MnSe4SiTl2 in I-42m | DFT-HSE06 (remark: not the ground state) | maximum local spin moment 4.565 μ_B
Al5Pd in I4/mcm, Ga_Al (9-fold site), site fraction 1/40 | DFT-PBEsol | substitution energy E_sub -0.01 eV
B-Nb2O5 in C2/c, Ca substituting for Nb, 1 in 8 | DFT-r2SCAN | net magnetic moment of the simulation cell (spin only) 3 μ_B | maximum local spin moment 1.021 μ_B
Ru5Si4Ti in P4/mmm, (101) surface plane, t_film = 11.5 Å | DFT (LDA) | DOS near EF (about ±0.2 eV) 0.427 states/eV per atom